N on Si's site in β-Si3N4 [P63/m] (charge 0, spin 1/2, about C1 symmetry, nucleus: N with 2 Si at 1.64 Å, 2.31 Å from the atom with the most spin) was studied in DFT-HSE06, where its isotropic hyperfine parameter A_iso of ¹⁴N equals 46.0 MHz, its nitrogen-14 anisotropic hyperfine parameter (A∥ − a)/2 equals 8.93 MHz, its CQ(¹⁴N) equals -1.53 MHz, its quadrupolar asymmetry parameter ηQ equals 0.34, its ∫(ρ↑ − ρ↓) dV over the atom's Voronoi cell equals 0.188 electrons and its Ns↑ − Ns↓ in the atom's PAW sphere equals 0.018 electrons.